Simulation summary

LDA gives NiAs-type MoN (+2.25% (0001) biaxial strain, out-of-plane dimension fixed) a near-Fermi-level density of states (DOS, window half-width ≈ 0.2 eV) of 0.474 states/eV per atom and an average Fermi velocity of 6.792 10⁵ m/s.
optB86b-vdW predicts that PdPb2 in I4/mcm (-0.5% biaxial strain in the (001) plane) has a near-Fermi-level density of states (DOS, window half-width ≈ 0.2 eV) of 0.491 states/eV per atom, an E_strained − E_unstrained of 0.428 meV/atom and a ⟨σ_∥⟩ (tension positive) of -0.594 GPa.
PBEsol predicts that hexagonal ZrY2Ba in No. 187 (-1% [1-100] uniaxial strain) has a near-Fermi-level density of states (DOS, window half-width ≈ 0.2 eV) of 1.352 states/eV per atom, an E_strained − E_unstrained of 0.462 meV/atom and a uniaxial stress (tension positive) of -0.466 GPa.
LDA gives cubic FeZn2Si in No. 225 (same cell size and shape as Co2FeSi) a near-Fermi-level density of states (DOS, window half-width ≈ 0.2 eV) of 0.665 states/eV per atom, an average Fermi velocity of 3.990 10⁵ m/s and a highest spin moment of any atom of 0.000 μB.